Simulation summary

compound, symmetry, case, functional, result
Ba2C2Cl, No. 15, -, vdW-DF-cx, atomic volume 25.1 Å³ per atom
C4NiSc3, No. 71, -, DFT-PBEsol, D(E) averaged from about 0.4 eV below to about 0.4 eV above E_F 0.316 states/eV per atom
Au2InLu2, No. 127, "(100) surface, film 3.9 angstroms in thickness", HISS, computed bandgap 0.00 eV
Al2O6SrTi, No. 15, -, hybrid DFT (HSE06), computed smallest valence-to-conduction band gap at the same k-point 5.879 eV